Calculated properties

formula; space group; system; functional; surface energy [J/m2]
Zr6AgAu; Pm-3, no. 200; (211) facet; r2SCAN; 1.76
Mg3Ni2Cu3Sb3; P3m1, no. 156; (10-13) facet, spin polarization neglected; r2SCAN; 0.83
HfPdP; Pnma, no. 62; (101) facet; r2SCAN; 1.55
YHg; Pm-3m; (211) surface; r2SCAN; 1.09
L21 Ni2NbAl; -; (311) facet, spin polarization neglected; r2SCAN; 2.48
KRh2P2; I4/mmm, no. 139; (001) facet; PBE; 0.31
Re4CoB; I422, no. 97; (110) facet, spin polarization neglected; r2SCAN; 3.29
Th2Ru3Os3B2; R-3m, no. 166; (0001) facet; r2SCAN; 2.48
delta-Pd2Al3; -; (11-20) facet; r2SCAN; 1.50
CeRu2B2C; I4/mmm, no. 139; (110) facet; r2SCAN; 1.75
Mn3GaN (manganese gallium nitride); Pm-3m, no. 221; (100) facet; r2SCAN; 1.15
Ru (ruthenium metal); -; (0001) facet; r2SCAN; 2.84
ZrCd2Tl; P4/mmm, no. 123; (100) facet; r2SCAN; 1.29
SmMgIn; P-62m, no. 189; (11-21) facet; r2SCAN; 1.06
ScRh2Sn; Fm-3m, no. 225; (110) facet; r2SCAN; 1.25
MgCu2Si2; I4/mmm, no. 139; (101) facet, another termination; r2SCAN; 1.16